- Sb4Te2S (space group No. 166): r²SCAN+rVV10 electrons per atom (filled shells, Te 5p) 4.2, band centre from the Fermi level (filled shells, Te 5p) -3.36 eV, electrons per atom (filled shells, S 3p) 4.6, band centre from the Fermi level (filled shells, S 3p) -3.87 eV
- Cs3Eu2Cl9 (space group No. 164): r²SCAN+rVV10 volume 32.5 Å³ per atom
- C11H12N2O9 (space group P-1): r²SCAN+rVV10 calculated band gap 2.14 eV
- chromium vanadate (CrVO4) (space group No. 31): r²SCAN+U shifted to the HSE06 gap refractive index at 589 nm (along a) 3.44, refractive index at 589 nm (along b) 3.23, refractive index at 589 nm (along c) 3.50
- Sn5GeSe6 (space group C2/m): r²SCAN+rVV10 mean Bader charge (Sn) 0.92 e, mean Bader charge (Ge) 0.70 e, mean Bader charge (Se) -0.88 e
- EuAl2Ge (space group No. 62), 151Eu Mössbauer spectrum: r2SCAN isomer shift against EuF3 (Eu) -10.0 mm/s
- RbK3Cd2Sn2 (space group No. 6): HSE06 calculated band gap 0.34 eV
- Zr2CuGe2 (space group C2/m): r2SCAN plasma frequency 3.16 eV, rms Fermi velocity 3.81 ×10⁵ m/s, resistivity times mean free path 20.0 ×10⁻¹⁶ Ω m², lowest plasma frequency 2.74 eV, highest plasma frequency 3.69 eV, resistivity times mean free path along best axis 15.4 ×10⁻¹⁶ Ω m²
- Sc5Re2C7 (space group No. 65): r2SCAN states at the Fermi level 0.18 per eV per atom
- Ca2NbNi3As4 (space group No. 115): r2SCAN mean Bader charge (Ca) 1.41 e, mean Bader charge (Nb) 1.03 e, mean Bader charge (Ni) -0.22 e, mean Bader charge (As) -0.80 e
- Sc3Ru3GeP2 (space group No. 189): r2SCAN mean interband ε2 from 800 to 2500 nm 13
- BaEuAg2S2F2 (space group No. 99): r2SCAN field gradient Vzz (Eu) 7.02 ×10²¹ V/m², field gradient's asymmetry (Eu) 0.00, quadrupole coupling size (Eu) 153 MHz, highest NQR line (Eu) 46.0 MHz, field gradient Vzz (F) -1.75 ×10²¹ V/m², field gradient's asymmetry (F) 0.23